First-principles data

| Crystal | Space group | Functional | Remark | Formation energy per atom [eV per atom] |
|---|---|---|---|---|
| Na2CaNI | P4/mmm | PET-OMat-S (machine-learned potential) | - | -0.7 |
| cubic PbHfO3 | - | revPBE | doubtful: it includes the strain energy of another functional's geometry | -2.4 |